Calculated properties

## AgIn2Nb (P4/mmm)
DFT-HSE06 results
Debye temperature from elastic constants: 304.9 K

## ordered Mg0.5Cd0.25Zn0.25Se (Amm2)
DFT-PBEsol results
me*: 0.13 m_0